First-principles data

Q: What does r2SCAN+rVV10 give for (dimethylamino)trimethylsilane adsorbed on OH-terminated amorphous TiO2 (4.1 OH nm⁻²) (lateral cell area: 1.46 nm²) (remark: one patch of a glass that a learned potential made)?
A: The nearest-neighbour distance from the molecule's N to surface Ti is 2.36 angstrom, the largest Si-N bond stretch on adsorption is 5 % and the Q_Bader(adsorbate) is 0.12 e.

Q: What does r2SCAN+rVV10 give for aniline adsorbed on clean (001) surface of C54-TiSi2 (lateral cell area: 1.57 nm²) (remark: includes a rearrangement of the surface; the slab has a lower form)?
A: The nearest-neighbour distance from the molecule's N to surface Ti is 2.30 angstrom and the Q_Bader(adsorbate) is -0.03 e.